Nitrogen substituting for oxygen next to arsenic substituting for silicon in quartz (SiO$_{2}$) (No. 154) (charge 0, atom: N with 1 As at 1.66 Å and 1 Si at 1.67 Å, part of the defect) was studied in HSE06 ΔSCF on r²SCAN geometries (remark: such values missed their lab check), where its N 1s core-level binding energy shift relative to substitutional N on the O site in charge state -1 equals 2.96 eV.
An N atom (bonded to O of the surface) of reacted NF3 (split into NO (with O from the slab, with no bond to the surface) and 3 × F (on Ir)) on Ir(111), with a quarter layer of O in fcc hollows (2×2) (coverage 0.98 per nm²) was studied in r²SCAN ΔSCF on r²SCAN+rVV10 geometries (remark: not checked against measurements; other products may be lower), where its XPS chemical shift of N 1s vs. N bonded to 3 F in NF$_{3}$(g) (adsorbate-free surface work function added) equals -7.71 eV, its N 1s BE shift due to initial-state effects, relative to N with bonds to 3 F in NF$_{3}$ vapor, with the adsorbate-free surface's WF added equals -0.91 eV and its relaxation contribution to the N 1s chemical shift relative to N bonded to 3 F in the free NF$_{3}$ molecule, after addition of the adsorbate-free substrate's work function equals -6.80 eV.
An N atom (in C6H18N3Zr; bonded to 2 C and Zr) of the adsorbed product of the step O-H* + Zr(NMe2)4 → O-Zr(NMe2)3* + HNMe2 on (0001)-oriented wurtzite-phase ZnO, surface-hydroxylated to 5.6 bridging OH groups/nm² (θ = 0.92 nm⁻²) was studied in r²SCAN ΔSCF on r²SCAN+rVV10 geometries (remark: not checked against measurements; the slab has an unscreened polarization field; the product may have lower forms), where its N 1s CLS (reference: N coordinated to 2 C and 1 Zr in a free Zr(NMe2)4 molecule) equals -1.83 eV, its N 1s core-level shift excluding final-state screening (vs. N coordinated to 2 C and one Zr in Zr(NMe2)4 gas) equals -0.96 eV and its final-state (screening) part of the N 1s shift (relative to N bonded to 2 C and Zr in gaseous Zr(NMe2)4) equals -0.87 eV.
Within PBEsol ΔSCF on r²SCAN+rVV10 geometries, an N atom (in H8NSi3; bonded to 3 Si) of reacted trisilylamine (split into H8NSi3 (on Ge) and H (on Ge)) on bare (100)-oriented germanium surface with asymmetric dimers in a primitive (2×2) pattern (θ = 0.78 nm⁻²) (remark: not checked against measurements; other products may be lower) is found to have a shift in N 1s core ionisation energy relative to nitrogen attached to 3 Si in SiH$_{3}$(NSi$_{2}$H$_{6}$) gas of -0.99 eV.
Within r²SCAN ΔSCF on r²SCAN+rVV10 geometries, an N atom (bonded to 2 C, and to Hf of the surface) of intact adsorbed pyridine on a-HfO$_{2}$ with OH coverage of 6.7 nm⁻² (θ = 0.84 nm⁻²) (remark: not checked against measurements; one small patch, and a learned potential made the glass) is found to have a core-level N 1s binding-energy shift (relative to N bonded to 2 C in gaseous pyridine) of -0.32 eV, an initial-state part of the N 1s shift (relative to N bonded to 2 C in gaseous pyridine) of 1.17 eV and a final-state (screening) part of the N 1s shift (relative to N bonded to 2 C in gaseous pyridine) of -1.49 eV.
Within HSE06 ΔSCF on r²SCAN geometries, N on O's site next to a vacancy of O in monoclinic ZrO2 (P21/c) (charge -1, on the O site with 4 Zr at 2.15 to 2.27 Å, atom: N with 4 Zr at 2.10 to 2.23 Å and 2 O at 2.58 to 2.69 Å, part of the defect) (remark: such values missed their lab check) is found to have a N 1s core-level binding energy shift relative to substitutional N on the O site in charge state -1 of 0.06 eV.
Within r²SCAN ΔSCF on r²SCAN+rVV10 geometries, an N atom (in C4H12NSi; bonded to 2 C and Si; accepting an H bond from N) of the adsorbed product of the step N-H* + SiMe2(NMe2)2 → N-SiMe2(NMe2)* + HNMe2 on β-Si$_{3}$N$_{4}$(0001) surface with 6.0 NH$_{2}$ and 6.0 NH groups per nm² (θ = 0.67 nm⁻²) (remark: not checked against measurements; the product may have lower forms) is found to have a nitrogen 1s core-level shift (CLS) vs. the N atom with 2 C and one Si as nearest neighbours in the free SiMe2(NMe2)2 molecule of -0.97 eV, an initial-state shift ΔE$_{init}$(N 1s) relative to N bonded to 2 C and Si in a free SiMe2(NMe2)2 molecule of -0.07 eV and a ΔE$_{final}$(N 1s) (screening part of the BE shift, vs N bonded to 2 C and Si in gas-phase SiMe2(NMe2)2) of -0.90 eV.
The hydrogen interstitial next to silicon substituting for gallium in Ga1 N1 (charge 0, atom: N with 1 Si at 1.93 Å and 3 Ga at 2.00 Å, 1.9 Å from the defect) was studied in PBEsol ΔSCF on r²SCAN geometries (remark: such values missed their lab check), where its N 1s XPS chemical shift relative to the defect-free host equals 0.17 eV.
Within PBEsol ΔSCF on r²SCAN+rVV10 geometries, an N atom (in C6H18N3Sn; bonded to 2 C and Sn, and to Ru of the surface) of reacted Sn(NMe2)4 (split into C6H18N3Sn (on Ru) and C2H6N (on Ru)) on Ru(0001)-(2×2) with 0.25 ML of O in hcp sites (θ = 0.99 nm⁻²) (remark: not checked against measurements; other products may be lower) is found to have a vacuum-referenced N 1s binding-energy shift (using the adsorbate-free surface work function) relative to N bonded to 2 C and Sn in gaseous Sn(NMe2)4 of 0.01 eV.
An N atom (bonded to 2 C and Zr; one of 2 alike) of intact adsorbed Zr(NMe2)4 on bare (100)-oriented silicon surface with asymmetric dimers in a primitive (2×2) pattern (θ = 0.85 nm⁻²) was studied in HSE06 ΔSCF on r²SCAN+rVV10 geometries (remark: not checked against measurements), where its N 1s CLS (reference: N coordinated to 2 C and 1 Zr in a free Zr(NMe2)4 molecule) equals 0.15 eV.
An N atom (bonded to H, N and C; donating an H bond to O) of intact adsorbed benzotriazole on amorphous Al2O3 with 7.2 OH per nm² (coverage 0.90 per nm²) was studied in PBEsol ΔSCF on r²SCAN+rVV10 geometries (remark: not checked against measurements; one small patch, and a learned potential made the glass; the surface is metastable, as it has a lower form), where its core-level N 1s binding-energy shift (relative to N bonded to H, C and N in gaseous benzotriazole) equals -0.63 eV.
An N atom (bonded to 3 Ga at 1.93 to 1.97 Å and 1 Al at 1.98 Å; 3.5 Å from the defect's centre; 0.8 Å into the GaN from the interface at the N face (000-1) of GaN) at interstitial H (charge +1; 2.3 Å into the GaN from the interface at the N face (000-1) of GaN) in a stack of Al$_{2}$O$_{3}$/GaN(0001) was studied in PBEsol ΔSCF on HSE06 geometries (remark: atoms' shifts narrowly missed their lab check; one small model of the interface; the glass has partly ordered), where its E$_{B}$(N 1s, with defect) − E$_{B}$(N 1s, same atom without defect) equals 0.38 eV, its ΔE$_{B}$^initial(N 1s) vs. the same atom without the defect equals 0.39 eV and its core-hole screening contribution to the N 1s shift with respect to the same atom in the absence of the defect equals -0.01 eV.